Calculated properties

crystal, space group, system, theory, remark, magnetic moment per atom [μ_B/atom], observed
IrCo8, I4/mmm, -, GGA-PBEsol, -, 1.45, -
Ni3Co, P63/mmc, "+2.4% biaxial strain in the (0001) plane, other dimensions held", HISS, "doubtful: the run may have ended in a false, metastable or unconverged electronic or spin state", 1.22, "unstrained Ni3Co (Fm-3m): saturation moment per atom 0.9 μB (extrapolated to 0 K and infinite field, magnetic induction)"